DFT results

CeI₄Sr (C2/c) by r2SCAN meta-GGA -> absolute local spin moment on Ce including SOC 1.41 μB
Bi₁₂NiO₂₀ (I23) by r2SCAN meta-GGA -> absolute local spin moment on Ni including SOC 1.96 μB, total ms (with SOC) 3.99 μB per formula unit
O₆Ta₂Ti (P4₂/mnm) by r2SCAN meta-GGA -> absolute local spin moment on Ti including SOC 0.89 μB
Pt2CrS6 (C2/m) by r2SCAN+rVV10 -> absolute local spin moment on Cr including SOC 2.61 μB, total ms (with SOC) 2.50 μB per formula unit
Cu3Au-type MnPt₃ by r2SCAN meta-GGA -> absolute local spin moment on Mn including SOC 4.04 μB, absolute local spin moment on Pt including SOC 0.19 μB, total ms (with SOC) 4.54 μB per formula unit
PdSr₄Tl₃ (P4/mmm) by r2SCAN meta-GGA -> absolute local spin moment on Tl including SOC 0.22 μB
BiNiO₆Te (P3̄1c) by r2SCAN meta-GGA -> absolute local spin moment on Ni including SOC 0.89 μB
Cl₅HgNp (P1̄) by r2SCAN+rVV10 -> absolute local spin moment on Np including SOC 2.69 μB, total ms (with SOC) 2.87 μB per formula unit
Ba₂IrRh (R3m) by r2SCAN+rVV10 -> absolute local spin moment on Rh including SOC 0.52 μB, absolute local spin moment on Ir including SOC 0.46 μB, total ms (with SOC) 1.53 μB per formula unit
Br₂Gd₂Pb (P3̄m1) by r2SCAN+rVV10 -> absolute local spin moment on Gd including SOC 7.06 μB
UTiSe4 (P2/m) by r2SCAN+rVV10 -> absolute local spin moment on U including SOC 1.68 μB, absolute local spin moment on Ti including SOC 0.26 μB, total ms (with SOC) 1.90 μB per formula unit